* Sr2AlO3F (P4/nmm): r2SCAN per cent change in a-axis length for a unit-cell volume change of 1 per cent 0.29, relative change in cell parameter c (%) for a relative volume change of 1% 0.43